First-principles data

tetragonal ordered Ta0.5Nb0.5Ru in P4/mmm, -1.2% biaxial strain parallel to (001) by DFT-PBE => out-of-plane strain normal to (001) 1.481 %
IrO2 in P42/mnm, -1.5% biaxial strain in the (001) plane by DFT-PBEsol => out-of-plane strain normal to (001) 0.975 %
tetragonal LiBGeO4 in I-4, +2.4% biaxial strain parallel to (001) by DFT-PBEsol => out-of-plane strain normal to (001) -2.306 %
tetragonal LiLaW2O8 in I-4, -2% biaxial strain parallel to (001) by DFT-PBEsol => out-of-plane strain normal to (001) 1.524 %
Sr2TiSnO6 in I4/m, +1.2% biaxial strain in the (001) plane by DFT-PBE => out-of-plane strain normal to (001) -0.818 %
tetragonal Ti2AgCu in P4mm, +0.75% biaxial strain parallel to (001) by DFT-PBE => out-of-plane strain normal to (001) -0.964 %
tetragonal WGeSi in I4mm, +3% biaxial strain parallel to (001) by DFT-PBEsol => out-of-plane strain normal to (001) -1.121 %
tetragonal FeCo3 in P4/mmm, -1% biaxial strain parallel to (001) by DFT-PBEsol => out-of-plane strain normal to (001) 1.186 %
tetragonal ordered Hf0.5Zr0.25Ti0.25O2 in P-42m, +0.75% biaxial strain parallel to (001) by DFT-PBEsol => out-of-plane strain normal to (001) -0.531 %
tetragonal ordered Sn0.5Ge0.5O in P4/nmm, +0.75% biaxial strain parallel to (001) by rVV10 => out-of-plane strain normal to (001) -0.544 %
tetragonal MgPb in P4/mmm, +1.2% biaxial strain parallel to (001) by DFT-PBE => out-of-plane strain normal to (001) -0.897 %
orthorhombic La2Co3Cu3 in Pmmm, -1.2% biaxial strain parallel to (001) by DFT (LDA) (remark: doubtful) => out-of-plane strain normal to (001) 1.428 %